[Boltzmann equation in r2SCAN] CaZn2(PO4)2 (P-1), temperature: 50, grain: 3: mean lattice thermal conductivity at 50 K by the Boltzmann equation in r2SCAN = 29.67 W/(m K), lattice thermal conductivity in its worst direction at 50 K by the Boltzmann equation in r2SCAN = 22.64 W/(m K), ratio of the best direction's lattice thermal conductivity to the worst's at 50 K by the Boltzmann equation in r2SCAN = 1.66, mean width of the phonons, as a share of their frequency, at 50 K by the Boltzmann equation in r2SCAN = 0.19 %, share of the lattice thermal conductivity that is tunnelling between modes at 50 K by the Boltzmann equation in r2SCAN = 0.06 %, mean lattice thermal conductivity in grains of 3 nm at 50 K by the Boltzmann equation in r2SCAN = 0.409 W/(m K)